{"formula": "YSc2Te4", "sg": "C2/m", "case": "(001) surface, 12.8 Å film", "xc": "r²SCAN", "mean nearest-neighbour (NN) spacing [Å]": 2.829, "slab thickness between the outermost nuclei [Å]": 12.43, "shortest interatomic distance [Å]": 2.654}
{"formula": "Mn2Pt5Zn", "sg": "Pbam", "case": "(100) surface, 13.6 Å film", "xc": "r²SCAN", "mean nearest-neighbour (NN) spacing [Å]": 2.633, "slab thickness between the outermost nuclei [Å]": 13.07, "shortest interatomic distance [Å]": 2.539}
{"formula": "perovskite-type CdGeO3(100) surface", "case": "10.6 Å thin film", "xc": "HSE06", "mean nearest-neighbour (NN) spacing [Å]": 1.908, "slab thickness between the outermost nuclei [Å]": 10.30, "shortest interatomic distance [Å]": 1.777}
{"formula": "Pb4O2SBr2(010) surface", "sg": "C2/m, #12", "case": "4.1 Å thin film", "xc": "HSE06", "mean nearest-neighbour (NN) spacing [Å]": 2.399, "slab thickness between the outermost nuclei [Å]": 2.232, "shortest interatomic distance [Å]": 2.185}